Computed values

(11-20) LaLi2NaP2 surface (No. 164), 4.3 Å thick | optB88-vdW | electron affinity: 2.23 eV
(101) AlGaSrS4 surface (No. 125), 9.2 Å thick | HSE12s+SOC | electron affinity: 3.17 eV
MgCdZnTe3, (010) film, about 9 Å thick (on the ordered crystal's own axes), with Se for the outermost Te | HISS | electron affinity: 3.56 eV
(100) MgRa2F6 surface (No. 139), 4.1 Å thick | SOGGA | electron affinity: 1.73 eV